Computed values

crystal; space group; system; theory; remark; specific surface energy [J/m^2]; expt.
ZnGaPS; R3m; (112̄0) surface plane, 5.7 Å film; DFT-PBE; doubtful: it includes the strain energy of another functional's geometry; 0.62; -
Al₂GaP₂As; P3m1; (112̄0) surface plane, 7.8 Å film; DFT (LDA); -; 0.96; -
Li₂SnF₆; P3̄1m; (101̄0) surface plane, 17.5 Å film; DFT-PBEsol; doubtful: it includes the strain energy of another functional's geometry; 0.29; -
HfTaN₂; P6̄m2; (112̄0) surface plane, 4.6 Å film; PET-OMat-S (machine-learned potential); -; 2.12; -
hexagonal VSi₂; -; (0001) surface plane, 12.6 Å film; WC; doubtful: it includes the strain energy of another functional's geometry; 2.33; -
wurtzite MgO; P6₃mc; (112̄0) surface plane, 9.9 Å film; PET-OMAD-S (machine-learned potential); -; 1.47; MgO (Fm-3m): surface energy = 1.2 J/m² (298 K)
t-HfO₂; -; (100) surface plane, 3.6 Å film; MACE-MPA-0 (machine-learned potential); -; 0.90; -
NiAs-type CrTe; -; (112̄0) surface plane, 6.1 Å film; PET-OMat-S (machine-learned potential); -; 0.49; -
InGa3As4; Cm; (010) surface, 10.4 Å film; WC; doubtful: it includes the strain energy of another functional's geometry; 0.53; -
BaCd₂Sb₂; P3̄m1; (101̄1) surface plane, 7.3 Å film; DFT-PBEsol; -; 0.32; -
WGeSi; Cmcm; (110) surface plane, 12.1 Å film; r²SCAN+rVV10; doubtful: it includes the strain energy of another functional's geometry; 2.25; -
fcc Rh; -; (001) surface plane, 9.5 Å film; DFT-PBEsol; -; 2.75; -
Ta₂NbSi₆; C222; (001) surface plane, 19.8 Å film; vdW-DF-C09; doubtful: it includes the strain energy of another functional's geometry; 2.88; -
rocksalt InN; -; (001) surface plane, 11.6 Å film; MACE-MPA-0 (machine-learned potential); -; 0.73; -
AuCuSb; Pmm2; (010) surface plane, 14.7 Å film; WC; doubtful: it includes the strain energy of another functional's geometry; 0.93; -
A7 Sb; -; (0001) surface plane, 11.0 Å film; DFT-PBEsol; -; 0.28; -
BaSrRuO₄; I4mm; (100) surface plane, 9.7 Å film; DFT-PBEsol; -; 1.11; -
Cd₂ZnS₃; C2; (100) surface plane, 6.0 Å film; Stillinger-Weber (force field); -; 1.00; -
PdNiGe2; Pmn21; (100) surface, 5.3 Å film; DFT-PBE; -; 1.10; -
W2Co2BAs; Pmn21; (100) surface, 5.1 Å film; DFT (LDA); doubtful: it includes the strain energy of another functional's geometry; 3.20; -
ferroelectric LiNbO₃; -; (112̄0) surface plane, 5.1 Å film; MACE-MPA-0+D3(BJ) (machine-learned potential); -; 1.16; -
In2AlAs3; P3m1; (11-20) surface, 8.5 Å film; MACE-MPA-0 (machine-learned potential); -; 0.46; -
thortveitite-type In₂Si₂O₇; -; (110) surface plane, 10.4 Å film; DFT-PBEsol; -; 0.93; -
In₃PAs₂; P3m1; (112̄0) surface plane, 6.5 Å film; DFT-PBE; -; 0.51; -
L10 CoNi; P4/mmm; (110) surface, 3.4 Å film; DFT-PBEsol; -; 2.74; -
RuCuAl₄; P4/mmm; (101) surface plane, 10.0 Å film; SevenNet-0 (machine-learned potential); -; 1.09; -
HfTiSi₂; P2₁/m; (010) surface plane, 7.4 Å film; WC; doubtful: it includes the strain energy of another functional's geometry; 2.06; -
CdO; Fm3̄m; (110) surface plane, 8.3 Å film; WC; doubtful: it includes the strain energy of another functional's geometry; 1.36; CdO (Fm-3m): mean surface energy = 0.5 J/m² (rough surface enthalpy from heat of dissolution of powder, heat of solution calorimetry)
InGaAsSb; R3m; (112̄0) surface plane, 8.8 Å film; DFT (LDA); doubtful: it includes the strain energy of another functional's geometry; 0.64; -
TiNbSi₄; F222; (110) surface plane, 4.1 Å film; DFT-PBEsol; -; 2.32; -
AuCuSn₂; P3̄m1; (101̄0) surface plane, 14.7 Å film; DFT-PBEsol; -; 0.82; -
wurtzite CdTe; P6₃mc; (101̄0) surface plane, 16.2 Å film; r²SCAN+rVV10; doubtful: it includes the strain energy of another functional's geometry; 0.33; -